Calculated properties

diffusion of the pair of substitutional Cl and a vacancy on Rh sites along the Σ5 (310)[001] symmetric tilt grain boundary in CsCl-type RhAl by r2SCAN (remark: not checked against measurements) -> defect segregation energy, E_seg, from the RhAl bulk to the boundary (negative for attraction) -2.19 eV